Within rev-vdW-DF2//r2SCAN+rVV10, the reaction [C6H6N]* + MoCl5 → Cl* + [C6H6N]MoCl4* at a full inhibitor layer of aniline (bound by aniline → C6H6N* + ½ H2; 3.3 per nm²) on bare ruthenium(10-10) (A = 0.92 nm² per cell) (remark: not checked against measurements; its electronic state is in doubt; r2SCAN+rVV10's magnetism here may be an artefact) is found to have a TS energy relative to separated reactants of -0.95 eV and a reaction energy before product desorption, relative to the separated reactants of -1.38 eV.
Within r2SCAN+rVV10, the reaction Ru(EtCp)2 → Ru(EtCp)* + EtCp* (Ru(EtCp)2 = bis(ethylcyclopentadienyl)ruthenium) at a full inhibitor layer of (dimethylamino)trimethylsilane (bound by SiMe3(NMe2) + H* → SiC3H9* + C2H7N; 2.8 per nm²) on hydroxylated wurtzite ZnO(0001) (5.6 bridging OH/nm²) (A = 1.44 nm² per cell) (remark: not checked against measurements; from a constrained structure, not a true saddle; other bonds change too; the polar slab has an unscreened field) is found to have a TS energy relative to separated reactants of 5.14 eV, an activation barrier relative to the adsorbed state of 5.65 eV and a transition-state energy difference between the inhibited and uninhibited surfaces (inhibited − uninhibited, each at its best site) of 4.71 eV.